Simulation summary

- Ag1 La1 O8 Se2 (P-3m1, no. 164): r2SCAN calculated lowest direct bandgap 3.26 eV
- Ca2 Ga1 In9 (P4/mmm, no. 123): r2SCAN plasma energy 5.84 eV, square root of the mean-square Fermi velocity 8.26 ×10⁵ m/s, ρ·λ 12.8 ×10⁻¹⁶ Ω m², lowest Drude plasma frequency 4.78 eV, Drude plasma energy (maximum over directions) 6.31 eV, best-axis ρλ 11.3 ×10⁻¹⁶ Ω m²
- Cu8 S8 Sn1 (P-4m2, no. 115): r2SCAN distance between the nearest copper and sulfur atoms 2.26 Å, distance between the nearest tin and sulfur atoms 2.43 Å
- Br1 K1 S6 (P-1, no. 2): r2SCAN+rVV10 E_f -0.43 eV atom⁻¹
- Ga2 Na2 O2 S1 Se1 (Pm, no. 6): r2SCAN + SOC valence-band spin-splitting energy 0.00 meV, spin-splitting parameter α of the valence band 0.18 eV Å, spin-splitting energy ΔE (CB) 0.00 meV, conduction-band spin-splitting coefficient α 0.09 eV Å
- Hg2 Na3 (P42/mnm, no. 136): r2SCAN plasma energy 3.93 eV, square root of the mean-square Fermi velocity 6.51 ×10⁵ m/s, ρ·λ 22.0 ×10⁻¹⁶ Ω m², lowest Drude plasma frequency 3.26 eV, Drude plasma energy (maximum over directions) 5.00 eV, best-axis ρλ 14.2 ×10⁻¹⁶ Ω m²
- Al1 Ca3 N3 (Cmce, no. 64): r2SCAN E(VB) − E(VB−1) 0.15 eV
- Ca1 Fe1 Nb1 O6 Sr1 (F-43m, no. 216): r2SCAN+U E_f -2.89 eV atom⁻¹
- Ba2 Bi1 O11 V3 (P21/c, no. 14): r2SCAN ΔE_hull 0.0 meV per atom, cohesive energy 5.77 eV atom⁻¹, theoretical density 5.12 g/cc, formation energy with SOC -2.701 eV atom⁻¹
- Co2 Cs2 Pt1 Se4 (Fmmm, no. 69): HSE06 calculated VBM–CBM gap 1.80 eV
- Co1 Pd1 Rh1 Ta1 (Pmmm, no. 47): r2SCAN distance between the nearest cobalt and palladium atoms 2.67 Å, distance between the nearest tantalum and rhodium atoms 2.67 Å
- RaPdF6 (R-3m): r2SCAN electron effective mass 3.00 m0
- Ce2 Se5 U1 (Pnma, no. 62): HSE06 calculated VBM–CBM gap 1.33 eV
- Na1 Nb2 P1 S10 (C2/c, no. 15): r2SCAN+rVV10 Bader volume averaged over Na sites 10.1 Å³, Bader volume averaged over Nb sites 12.2 Å³, Bader volume averaged over P sites 9.8 Å³, Bader volume averaged over S sites 26.7 Å³
- Ca1 Se4 Y3 (Cmmm, no. 65): r2SCAN distance between the nearest yttrium and selenium atoms 2.89 Å, distance between the nearest calcium and selenium atoms 2.90 Å
- Ca3 Lu4 O9 (R3, no. 146): r2SCAN electron effective mass in the ab plane 0.46 m0, electron m* (∥ c) 0.41 m0
- Ag1 Mg1 Ru2 Y4 (R-3m, no. 166): r2SCAN DOS at EF 0.64 per eV per atom
- B1 Fe1 O3 (P21/c, no. 14): r2SCAN+U average spin moment per Fe atom including induced moments 5 μB
- Ga6 La1 Ni1 (P4/mmm, no. 123): r2SCAN N_5d(EF) of La in states/(eV·La atom) 0.29, N_4f(EF) of La in states/(eV·La atom) 0.13, N_3d(EF) of Ni in states/(eV·Ni atom) 0.23, N_4s(EF) of Ga in states/(eV·Ga atom) 0.049, N_4p(EF) of Ga in states/(eV·Ga atom) 0.17
- C2 Ce1 Cs1 O6 (C2/c, no. 15): r2SCAN+U separation of the two highest valence bands in the VBM spin channel 0.00 eV, absolute VBM↑–VBM↓ separation 2.06 eV
- As2 O4 Sn1 (P21/c, no. 14): r2SCAN calculated direct band gap with SOC 2.88 eV
- CsLi3I4 (Pm): r2SCAN+rVV10 cell volume per atom 35.9 A^3/atom
- Al1 O4 Ru1 (P21/c, no. 14): r2SCAN Neel temperature 278 K, MFA critical temperature Tc 428 K, Curie-Weiss temperature θCW -435 K, spin wave (SW) bandwidth WSW 97 meV, largest spin-wave velocity 39 km s⁻¹, lowest magnon propagation speed 16 km s⁻¹
- Ag3 La2 Sn2 (C2/m, no. 12): r2SCAN shear modulus 22.7 GPa, E-modulus 61.2 GPa, Poisson ratio 0.35, theoretical density 7.84 g/cc, bulk modulus (K) 66.0 GPa, A^U 1.1
- As1 F6 Hg2 (C2/m, no. 12): r2SCAN+rVV10 real part of the dielectric function at 633 nm -0.10, imaginary part of the dielectric function at 633 nm 0.16
- Pd8 Sn2 Te1 (I4/mmm, no. 139): r2SCAN DOS at EF 0.40 per eV per atom
- Am1 Cl18 K1 Nb6 (R3, no. 146): r2SCAN+rVV10 Fermi-level density of states g(EF) in the presence of SOC 0.46 per eV per atom
- Ag5 Au1 F2 (I4/mmm, no. 139): r2SCAN shear modulus 11.8 GPa, E-modulus 34.3 GPa, Poisson ratio 0.45, theoretical density 10.5 g/cc, bulk modulus (K) 109 GPa, A^U 8.1
- As1 Ca2 Mn1 O6 (P21/m, no. 11): r2SCAN+U electron mass parallel to the b-axis 0.72 m0, effective electron mass at 6° to the [101] direction 1.3 m0, effective electron mass at 7° to the [10−1] direction 2.4 m0
- Cl8 Hg1 Na3 Tl3 (R-3m, no. 166): r2SCAN non-SOC r2SCAN band gap 2.85 eV
- MgP8N14 (Cmcm): r2SCAN distance between the nearest phosphorus and nitrogen atoms 1.55 Å, distance between the nearest magnesium and nitrogen atoms 2.25 Å
- BaNiRuGe2 (I-4m2): r2SCAN bulk modulus K 71 GPa